Within r2SCAN+rVV10, monoclinic (P21/c) Hf0.5Zr0.5O2 with uncompensated vacancies on 1.56% of the O sites (clamped to the polar phase's (001) plane at +2% biaxial strain, in its own lowest orientation, one quasi-random Hf16Zr16O63 cell) (remark: not checked against measurements) is found to have a shortest pseudocubic lattice parameter of 5.134 Å, a middle pseudocubic lattice parameter of 5.140 Å and a longest pseudocubic lattice parameter of 5.354 Å. Within HSE06 hybrid DFT, vacancy-compensated Er-doped Hf0.5Zr0.5O2 (monoclinic, P21/c) with 6.25% Er on cation sites and 1.56% vacancies on O sites (fully relaxed Hf15Zr15Er2O63 supercell, one special quasi-random structure) (remark: not checked against measurements) is found to have a shortest pseudocubic lattice parameter of 5.169 Å, a middle pseudocubic lattice parameter of 5.195 Å and a longest pseudocubic lattice parameter of 5.332 Å.